[rVV10] orthorhombic Pd2Se3 (Cmcm, No. 63), 2D sheet, 1 layer: ionization energy = 4.87 eV
[DFT (r2SCAN)] Y4SnSbSe2 (P2/m): bulk modulus = 66 GPa